Q: What does r²SCAN+rVV10//rev-vdW-DF2 give for the reaction ZrCpCl2* → ZrCl2* + (Cp)* on Si-terminated ZrSi2(021) (axes c < a < b) (remark: the same calculation in rev-vdW-DF2 missed its lab check; close to its periodic image, so may depend on the cell's size; the barrier may be too low, as DFT didn't follow the whole path; a much lower path may exist)?
A: The E$_a$ from the adsorbed reactant is 2.12 eV.

Q: What does RPBE//rev-vdW-DF2 give for the reaction SiCl* → Cl* + Si* on Si/Ti-terminated Ti5Si3(0001) (remark: the program warned about an electronic state; its magnetic state may differ from rev-vdW-DF2's; the barrier may be too low, as DFT didn't follow the whole path)?
A: The E$_a$ from the adsorbed reactant is 0.06 eV.

Task: estimate the r²SCAN+rVV10//rev-vdW-DF2 result for Ta(NH$_3$)I$_2$* → Ta(NH$_2$)I$_2$* + H* on the N-terminated ε-TaN(10-11) surface (remark: the same calculation in rev-vdW-DF2 missed its lab check; the barrier may be too low, as DFT didn't follow the whole path; the barrier may be far too high, as the path may not begin at the reactant's lowest pose).
Answer: E$_a$ from the adsorbed reactant 1.27 eV

Q: What does optB88-vdW//rev-vdW-DF2 give for the CCHCC* fragmentation step giving CHC* + C2* on an Ir(211) slab (remark: the same calculation in rev-vdW-DF2 missed its lab check)?
A: The E$_a$ from the adsorbed reactant is 1.05 eV.

Task: estimate the optB88-vdW//rev-vdW-DF2 result for CH$_3$OH(a) → CH$_2$OH(a) + H(a) on the Rh(111) surface with a preadsorbed chlorine density of 6.0 atoms/nm² (slab area 1.01 × 10⁻¹⁴ cm² per cell) (remark: the same calculation in rev-vdW-DF2 missed its lab check on clean surfaces' barriers).
Answer: E$_a$ from the adsorbed reactant 0.91 eV, reverse barrier referenced to the products adsorbed separately 0.65 eV and TS energy shift, covered minus clean surface, gas-referenced -0.03 eV

Q: What does r²SCAN+rVV10//rev-vdW-DF2 give for the step acac → CH$_3$C(O)CHC(CH$_2$)O + H with all species adsorbed on cobalt (0001) (acac: acetylacetonate) (remark: the same calculation in rev-vdW-DF2 missed its lab check)?
A: The E$_a$ from the adsorbed reactant is 0.93 eV.

Q: What does optB88-vdW//rev-vdW-DF2 give for the reaction MoOBr3* → MoBr3* + O* on Si-terminated tetragonal MoSi2(112) (remark: the same calculation in rev-vdW-DF2 missed its lab check; the saddle has no imaginary mode on a rigid slab; the saddle is mainly another motion than the bond's breaking; further bonds break past the saddle)?
A: The E$_a$ from the adsorbed reactant is 0.14 eV.

Task: estimate the RPBE//rev-vdW-DF2 result for the reaction (Cp)* → CHCHCHCHCH* on Si-terminated NiSi2(111).
Answer: E$_a$ from the adsorbed reactant 1.88 eV

Q: What does RPBE//rev-vdW-DF2 give for the reaction Ir(acac)3* → Ir(acac)2* + acac* on Al/Ir-terminated IrAl(110) (acac: acetylacetonate) (remark: DFT didn't follow the whole path; the reactant is unbound in this method, so this means little)?
A: The E$_a$ from the adsorbed reactant is 1.09 eV.

Q: What does RPBE//rev-vdW-DF2 give for the reaction SiCl2F2* → SiCl2F* + F* on Si-terminated MnP-type RhSi(011) (axes b < a < c) (remark: further bonds break past the saddle; the reactant is unbound in this method, so this means little)?
A: The E$_a$ from the adsorbed reactant is 1.00 eV.

Task: estimate the r²SCAN+rVV10//rev-vdW-DF2 result for AlClF$_2$* → AlClF* + F* on Al/Ni-terminated NiAl(110) (remark: the same calculation in rev-vdW-DF2 missed its lab check).
Answer: E$_a$ from the adsorbed reactant 0.92 eV and apparent activation barrier, referenced to the gas-phase reactant -1.27 eV

Task: estimate the RPBE//rev-vdW-DF2 result for the reaction AlClI3* → AlClI2* + I* on Al/Co-terminated CoAl(110) (remark: the saddle is mainly another motion than the bond's breaking).
Answer: E$_a$ from the adsorbed reactant 0.10 eV